Calculations on Hf2Zr4Pt3AuNi2Al6 in Cm with r²SCAN yield an average distance d_avg from Pt to the 9 nearest atoms of 2.772 Å and an average distance d_avg from Au to the 9 nearest atoms of 2.811 Å.